{"compound": "low-density amorphous structure of InGaZnO₄ at 4.75 grams per cubic centimetre", "system": "O atom (bonded to 1 In, 1 Ga and 1 Zn; 3.31 Å from the defect) at an O vacancy (charge +2; the missing O was bonded to 2 In, 1 Ga and 1 Zn; nearest metals Ga at 2.1 Å, In at 2.2 Å, In at 2.7 Å, Zn at 2.9 Å and Ga at 3.1 Å)", "method": "HSE06 on r2SCAN geometries", "remark": "such values missed their lab check; a learned potential made the glass; includes a lasting rearrangement of the glass", "¹⁷O quadrupolar coupling constant C_Q [MHz]": 7.07}